First-principles data

Calculations on the (110) MgZrN₂ surface [I4₁/amd] (14.1-Å-thick slab) with r²SCAN+rVV10 yield an electron affinity χ of 2.9 eV. Calculations on a neutral Se vacancy in a sheet of BSe (36-atom cell) with TM yield an electron affinity χ of 3.9 eV. With r²SCAN, we obtain for the (100) SrAu₂SiSe₄ surface [I222] (9.8-Å-thick slab) an electron affinity χ of 3.4 eV. With r²SCAN, we obtain for the (101) rutile SnO₂ surface (8.0-Å-thick slab) an electron affinity χ of 6.2 eV. Experiment gives SnO2 (P42/mnm) an electron affinity of 4.9 eV. With optB88-vdW, we obtain for the (100) t-HfO₂ surface (3.6-Å-thick slab) an electron affinity χ of 2.6 eV. Experiment gives HfO2 (phase not stated) an electron affinity of 2.7 eV. Calculations on a 2D sheet of ZrSeHI [R3m] (layer count 1) with HLE16 (remark: doubtful) yield an electron affinity χ of 4.2 eV. Calculations on a (100) thin film of RbIn₄I₅ (~11 Å slab cut parallel to the {310} planes of the cubic parent structure) with HSEsol yield an electron affinity χ of 2.5 eV. With PBEsol, we obtain for a (010) thin film of Tl₄InI₅ (approximately 10 Å thick, with Ag on the outermost In sites) an electron affinity χ of 3.2 eV. With PBEsol, we obtain for the (010) α-Rb₂Te surface [Pnma] (11.0-Å-thick slab) an electron affinity χ of 1.7 eV. In experiments on Rb2Te (phase not stated), the electron affinity is 0.5 eV. With PBEsol, we obtain for the (001) scheelite-type SrZnF₄ surface (8.7-Å-thick slab) an electron affinity χ of 3.0 eV. With HLE17, we obtain for the (112̄0) ordered Mg₀.₈Zn₀.₂Se surface [R3m] (6.2-Å-thick slab) an electron affinity χ of 3.8 eV. Calculations on a 2D sheet of WMo₂Se₄Te₂ with optB86b-vdW (remark: doubtful) yield an electron affinity χ of 4.3 eV. Calculations on the (11-20) surface of MoAlN2 [P3m1] (6.0 Å film) with r²SCAN+SOC yield an electron affinity χ of 3.4 eV. With LDA, we obtain for the (112̄0) InAl₃N₂As₂ surface [P3m1] (7.3-Å-thick slab) an electron affinity χ of 4.6 eV. Calculations on the (112̄0) B₃P₂As surface [P3m1] (8.1-Å-thick slab) with SCAN+rVV10 yield an electron affinity χ of 5.0 eV. With r²SCAN+D3(BJ)-ATM, we obtain for the (001) CdHfF₆ surface [Fm3̄m] (8.4-Å-thick slab) an electron affinity χ of 4.1 eV.